DFT results

With HSE06, we obtain for N on O's site next to W on In's site in InGaZnO4 (P2/m) (Ga and Zn ordered in rows, charge +1, spin 1/2, on the In site with 6 O at a mean 2.19 Å and the O site with 1 Ga and 3 In at a mean 2.15 Å, about Cs symmetry, nucleus: Zn with 4 O at 1.96 to 2.02 Å, 3.64 Å from the atom with the most spin, mean of 2 alike) (remark: sensitive to the k-mesh; the isotropic part lacks core polarization) a ⁶⁷Zn isotropic hyperfine interaction A$_{iso}$ of 3.62 MHz and an axial component (A∥ − A$_{iso}$)/2 of the ⁶⁷Zn hyperfine tensor of 0.26 MHz.
With LC-ωPBE-D3(BJ)/SMD//B3LYP-D4, we obtain for the aqueous cleavage of the Ga-O bond of Ga(OH)2(H2O)-OSi(OH)3 (a cluster model of a silicate of Ga) by HF (3 further explicit waters, etchant at 1 mol/L, a path on which the metal first binds the new group) (remark: this method missed its lab check; the change with temperature is unreliable; the metal has fewer neighbors than in many solids, so may react far more easily than its film; the metal may hold too few waters; ωB97M-V's barriers on metals are below measured ones; forms with a further bridge, which can be much lower, were left out) a per-bond log10 TST rate (rate in s⁻¹) for 1 M etchant at T = 80 °C of 7.8.
Calculations on the reaction CH3* + H* → CH2* + H2(g) (elimination from an adsorbed fragment; the group's H leaves with the other site's H) at the two atoms of one dimer (Si-CH3 and Si-H) on otherwise H-covered 3C-SiC(001)-2×1 (cell cross-section 1.52 nm² parallel to the surface) with r²SCAN+rVV10 (remark: not checked against measurements; a structure isn't fully relaxed; its electronic state is in doubt) yield a reaction energy to the separated products of 3.31 eV and a desorption energy of the volatile product of 0.01 eV.
Calculations on the reaction Si-O + H2 → Si-H + H-O of one molecule with one Si-O bond in bond-switching model of amorphous SiO$_{2}$ at normal density (at the saddle point for breaking a typical 1.62 Å bond between the Si under attack (4 O neighbors) and the leaving O (2 Si neighbors, bond angle 127°)) with r²SCAN+rVV10 (remark: the glass is a bond-switching model) yield an imaginary frequency ω$_{i}$ of the unstable mode in an otherwise rigid glass of 853 1/cm, a leaving-group distance d(Si–O_lg) at the attacked Si of 1.85 Å, a separation between the Si under attack and the incoming molecule's attacking H of 1.67 Å, a distance between the molecule's attacking and transferred hydrogen atoms of 1.20 Å and a leaving O–transferred H separation of 1.10 Å.
With B3LYP-D4/C-PCM with no outer waters, we obtain for the aqueous species WO$_{3}$(C$_{2}$H$_{4}$NO$_{2}$)(C$_{2}$H$_{5}$NO$_{2}$)⁻ (distorted octahedral, singlet, ligand bound by 1 amine N and 2 carboxyl O, protonated at amine N; ligand, in any protonation state: glycinate) a shortest tungsten–carboxyl oxygen bond length of 2.152 Å, a longest bond distance between W and a carboxyl O of the ligand of 2.299 Å, a tungsten–amine nitrogen bond length of 2.337 Å, a minimum W=O(oxo) bond length of 1.760 Å and a longest bond length from W to oxo of 1.794 Å.
Calculations on a Cl substitutional on O neighboring a C substitutional on Al in corundum (Al$_{2}$O$_{3}$) (q = +1, S = 1/2, approximately C1 symmetry) with HSE06 yield a total spin-up minus spin-down population of the Al atoms of 0.04 electrons, a total spin-up minus spin-down population of the C atoms of 0.69 electrons, a total spin-up minus spin-down population of the Cl atoms of 0.05 electrons and a total spin-up minus spin-down population of the O atoms of 0.22 electrons.
Calculations on interstitial Cr in zinc-blende GaAs (F$\bar{4}$3m, cubic) (defect charge +1, spin moment 5 μ$_{B}$, concentration 1·10²⁰ cm⁻³, neglecting scattering by free electrons and holes) with PBEsol (partly with r²SCAN force constants) + T-matrix and Boltzmann transport (remark: the same calculation in r2SCAN missed its lab check on dopants that give free carriers; the defect's scattering is probably a little low; leaves out scattering by the defect's spin or reorientation) yield an average defect scattering rate of 0.5 THz phonons from the force-constant difference alone of 0.026 ns⁻¹, an average defect scattering rate of 1 THz phonons from the force-constant difference alone of 0.57 ns⁻¹, an average defect scattering rate of 1.5 THz phonons from the force-constant difference alone of 9.9 ns⁻¹, an average defect scattering rate of 2 THz phonons from the force-constant difference alone of 49 ns⁻¹, an average defect scattering rate of 3 THz phonons from the force-constant difference alone of 42 ns⁻¹ and an average defect scattering rate of 4 THz phonons from the force-constant difference alone of 39 ns⁻¹.
With HSE06, we obtain for an Y substitutional on Hf neighboring a Ta substitutional on Hf in monoclinic HfO$_{2}$ (global-minimum configuration found for each charge state) (remark: the supercell may bias an open shell's anisotropy; not checked against measurements) a lowest principal value of the defect elastic dipole, q = +1, Fermi energy at the valence-band maximum (expansion positive) of 3.6 eV, a middle eigenvalue of the elastic dipole tensor, charge state +1, E$_{F}$ at the valence band maximum (positive for lattice expansion) of 5.3 eV and a largest principal elastic dipole component, q = +1, Fermi level referenced to and set at the VBM (positive sign for lattice dilation) of 5.9 eV.
Calculations on iodine trapped by the silicon vacancy in IrSi (Pnma, orthorhombic) (I adjacent to 6 Ir and 4 Si, including the cost of creating the vacancy, HI as I source with H$_{2}$ as by-product, elemental reservoir for the removed Si) with PBEsol on rescaled r²SCAN geometries (remark: not checked against measurements) yield an E$_{sol}$ (no ZPE) of 3.94 eV and an E$_{sol}$ incl. r2SCAN ZPE of 3.96 eV.
Calculations on the reaction 1/2 O2(g) → O(surface) on bare Ir(111) following oxygen adsorption, 1.3 × 10¹⁴ cm⁻² O added (simulation cell with a 0.76 nm² cross-section parallel to the surface) with r²SCAN+rVV10 (remark: this method missed its lab check) yield a mean energy of reaction for building up this coverage from zero of -2.00 eV.
With r²SCAN+rVV10, we obtain for a loss peak (mostly the N-H stretch of hydrogen-bonded NH2 bonded to Si; the lower in wavenumber of 2 such) in the infrared difference spectrum (after less before, reacting groups only, field normal to the surface, 20 cm-1 line width) of the step N-H* + N-Hf(NH2)3* → (N)2Hf(NH2)2* + NH3 (earlier: HfCl4 binds at N-H and loses Cl as HCl, then NH3 replaces the grafted group's Cl with NH2, releasing HCl (three times)) on β-Si3N4(0001) with 6.0 NH2 and 6.0 NH per nm² (1.5 nm² cell) (remark: such values missed their lab check in r2SCAN+rVV10; the product may have lower forms) a harm. freq. of 3229 1/cm.
Calculations on the reaction Si2H6* → SiH3SiH2* + H* on Si-terminated tetragonal WSi2(112) precovered with 9.6 Si per nm² (1.24 nm² cell) with harmonic transition-state theory on RPBE//rev-vdW-DF2 (remark: the surface itself rearranges) yield a log10(k$_{rev}$/s⁻¹) at 300 °C, per site at unit coverages of 3.3 and a log10 of the fraction of gas-phase collisions with the surface that lead to reaction at 300 °C of -8.1.
With r2SCAN, we obtain for brittle cleavage on a (100) plane containing an interstitial hydrogen layer in Mo (Im$\bar{3}$m, cubic) (H areal density 2.52 nm⁻², i.e. 1 per 4 in-plane primitive cells, uncharged cell, interlayer spacing 1.58 Å at the cut) (remark: r2SCAN probably overstates the clean faces' magnetism) a normal traction T$_{n}$ at rigid opening δ = 0.25 Å of 28.5 GPa, a normal traction T$_{n}$ at rigid opening δ = 0.45 Å of 37.4 GPa, a normal traction T$_{n}$ at rigid opening δ = 0.65 Å of 40.0 GPa, a normal traction T$_{n}$ at rigid opening δ = 0.9 Å of 37.4 GPa, a normal traction T$_{n}$ at rigid opening δ = 1.4 Å of 26.6 GPa and a normal traction T$_{n}$ at rigid opening δ = 2.2 Å of 11.4 GPa.
Calculations on the aqueous-phase reaction of F⁻ with SiF$_{3}$-Si(OH)$_{3}$ (Si cluster model) that breaks the Si-Si bond (extra explicit waters: 3, etchant: 1 M, mechanism: associative) with LC-ωPBE-D3(BJ)/SMD//B3LYP-D4 (remark: this method missed its lab check) yield a free energy of activation ΔG$_{act}$ (25 °C, max. rise from reactants or any prior minimum) of 115.7 kJ mol⁻¹ and a per-bond log10 TST rate (rate in s⁻¹) for 1 M etchant at T = 25 °C of -7.5.
Calculations on an Al substitutional on B neighboring an Al substitutional on B in h-BN (P6$_{3}$/mmc, hexagonal) (at the measured lattice, charge +1, spin 1/2, about C2 symmetry, nucleus: N with 2 B at 1.42 to 1.43 Å and 1 Al at 1.77 Å, 2.63 Å from the atom with the most spin, mean of 2 alike) with HSE06 yield a principal component of A(¹⁴N) with the smallest absolute value of 5.28 MHz, an intermediate-magnitude principal value of the ¹⁴N hyperfine tensor of 5.49 MHz, a largest-magnitude principal value of the ¹⁴N hyperfine tensor of 20.0 MHz and a core-polarization contribution to the ¹⁴N isotropic hyperfine coupling constant of -4.63 MHz.
With r²SCAN on HSE06 geometries, we obtain for the O vacancy neighboring an Y substitutional on Zr in monoclinic ZrO$_{2}$ (charge 0, spin 1/2, on the O site with 3 Zr at a mean 2.09 Å, about C1 symmetry, nucleus: Zr with 6 O at 2.05 to 2.27 Å, 3.49 Å from the atom with the most spin) (remark: hardly checked against measurements for such a metal; the orbital term is left out, and may be large; the isotropic part lacks core polarization; in a test radical the isotropic part was over 25% off the all-electron value) a ⁹¹Zr dipolar hyperfine term T (A∥ = a$_{iso}$ + 2T) of -11.2 MHz.